Simulation summary

tungsten molybdenum sulfide (WMoS₄) in P6̄m2 by LDA → volume per atom 17 Å^3/atom
aluminum indium nitride (AlIn₃N₄) in Cm, (010) in-plane biaxial strain of -0.75% by GFN1-xTB (tight binding) → volume per atom 16 Å^3/atom
InHgAsS3 in Cc, +0.75% biaxial strain in the (001) plane by PBE → volume per atom 27 Å^3/atom
LuNbP₂I₂ in Pm, (100) in-plane biaxial strain of +3% by MACE-MPA-0+D3(BJ) (machine-learned potential) → volume per atom 30 Å^3/atom
TaWZr2Si4 in Pmmm, at 2.5 GPa by PBEsol → volume per atom 16 Å^3/atom
Hf₃Co₃Ge₂Si in P6̄ by SevenNet-0 (machine-learned potential) → volume per atom 15 Å^3/atom
Cd₃S₂Se in Cm, (100) in-plane biaxial strain of -2.25% by PBEsol → volume per atom 25 Å^3/atom
barium strontium zirconium oxide (Ba₂SrZr₃O₉) in Pmm2 by PBE → volume per atom 15 Å^3/atom